Computed values

ωB97M-V//ωB97X-D3(BJ) predicts that gaseous YBr3 (name: yttrium tribromide) has a Y 4d share of the extra electron's orbital in the relaxed anion of 43 %, a Y 5s share of the extra electron's orbital in the relaxed anion of 39 %, a share of the extra electron's orbital in the relaxed anion that lies outside the free atoms' occupied shells of 17 % and a root-mean-square radius of the extra electron's orbital in the relaxed anion of 2.0 Å.
transition-state theory on optB88-vdW//r2SCAN+rVV10 gives tetrakis(dimethylamido)hafnium adsorbed on a full inhibitor layer of iodoethane (bound by EtI → C2H5* + I*; 2.7 per nm²), less one molecule per cell, on clean Cu(111) surface (1.48 nm² cell) (remark: not checked against measurements; with estimated vibrations) a Arrhenius activation energy of molecular desorption (250 °C) of 1.10 eV, a log10 of the rate constant of molecular desorption in s⁻¹ (150 °C) of 5.9, a log10 of the rate constant of molecular desorption in s⁻¹ (250 °C) of 8.5 and a log10 of the rate constant of molecular desorption in s⁻¹ (350 °C) of 10.2.
RPBE ΔSCF on r2SCAN+rVV10 geometries gives a Si atom (bonded to 2 F, and to O and Ir of the surface) of intact adsorbed SiF2 on 0.25 ML O(fcc)/Ir(111)-(2×2) (coverage 0.98 per nm²) (remark: its lab check passed, but had no case like this; a bond of the surface opens) a core-level Si 2p3/2 binding energy (from the Fermi level, calibrated to one measured line) of 100.52 eV.
PBEsol ΔSCF on r2SCAN+rVV10 geometries gives an N atom (bonded to 2 H and N; accepting an H bond from O) of intact adsorbed N2H4 on a-InGaZnO4 functionalized with OH at 6.9 groups/nm² (coverage 0.86 per nm²) (remark: not checked against measurements; one small patch, and a learned potential made the glass; the surface is metastable, as it has a lower form) a core-level N 1s binding-energy shift (relative to N bonded to 2 H and N in gaseous N2H4) of -1.28 eV.
CCSD(T)//ωB97X-D3(BJ) gives the gas-phase dissociative electron attachment e⁻ + Hacac → acac⁻ + H (parent molecule: acetylacetone (enol), acac: the neutral radical of the acetylacetonato ligand) (remark: not checked against measurements) a thermochemical threshold energy at 0 K of 1.30 eV.
r2SCAN + T-matrix and Boltzmann transport gives an arsenic substitutional on boron (AsB) in cubic boron nitride (charge +1, 1 unpaired electron, no free-carrier scattering, 1e20 defects/cm³) (remark: this method missed its lab check on dopants that give free carriers; the defect's scattering is probably a little low; leaves out scattering by the defect's spin or reorientation) a reduction of the lattice thermal conductivity at 300 K of 63 % and an added thermal resistivity at 300 K of 2.1 m K/kW.
r2SCAN+rVV10 gives a Cl atom (in Cl2MoO2; bonded to Mo, and to Ru of the surface) of reacted MoO2Cl2 (split into Cl2MoO (on Al and Ru) and O (on Al and Ru)) on pristine RuAl (110) facet (coverage 1.00 per nm²) (remark: other products may be lower) a bond length Cl-Mo of 2.37 Å, a bond length Cl-Ru (to the surface) of 2.42 Å and a height above the adsorbate-free surface's top heavy atom of 2.7 Å.
transition-state theory on HSE06-D3(BJ)//r2SCAN+rVV10 predicts that the reaction GeH4 → GeH3* + H* (opening one of the surface's Si-Si bonds) on 2×1-reconstructed Si(100) with both atoms of each dimer terminated by one H apiece (1.18 nm² cell, gas at 10 Pa) (remark: r2SCAN+rVV10 missed its lab check on sticking probabilities) has a log10 of the net rate per site in s⁻¹, ignoring competing reactions (150 °C) of -21.6, a log10 of the net rate per site in s⁻¹, ignoring competing reactions (250 °C) of -17.0, a log10 of the net rate per site in s⁻¹, ignoring competing reactions (350 °C) of -13.8 and a log10 of the net rate per site in s⁻¹, ignoring competing reactions (450 °C) of -11.5.
ωB97X-D3(BJ) gives gaseous AlF3(NHMe2)⁻ (doublet, in loosely held pieces, anion of: (dimethylamine)trifluoroaluminium) (remark: the ion is at best metastable) a shortest Al-F distance of 1.705 Å and a Al-N distance of 3.857 Å.
HSE06 ΔSCF on r2SCAN+rVV10 geometries gives an F atom (bonded to Ge) of intact adsorbed GeF4 on OH-terminated α-cristobalite SiO2(101) bearing 4.9 single Si–OH groups per square nanometer (coverage 0.61 per nm²) (remark: not checked against measurements; at best metastable, as a reacted form is lower) a core-level F 1s binding-energy shift (relative to F bonded to Ge in gaseous GeF4) of -2.28 eV.
r2SCAN+rVV10 predicts that the reaction Si-H + NH3 → Si-NH2 + H2 of one molecule with one Si-H bond in amorphous Si46N32C26H28 (SiCN:H, [H] = 21 at.%) (at one 1.47 Å bond picked as typical, with the attacked Si bonded to 1 H, 2 N and 1 C, and the leaving H to 1 Si, at the transition state) (remark: the glass is a bond-switching model; other bonds change too; the highest of 2 saddles) has an imaginary wavenumber with the rest of the glass held still of 92 cm-1, a distance from the attacked Si to the leaving H of 1.51 Å, a distance from the attacked Si to the molecule's N of 1.89 Å, a distance from the molecule's N to the transferred H of 1.89 Å and a distance from the leaving H to the transferred H of 1.54 Å.
optB86b-vdW gives an antiparallel bilayer of PtSe2 on HfSe2 in AbC CbA stacking (sites lettered from the bottom, anions in capitals, strained to a common lattice) (remark: not checked against measurements) an electrostatic potential step (vacuum above minus below) of 126.5 mV.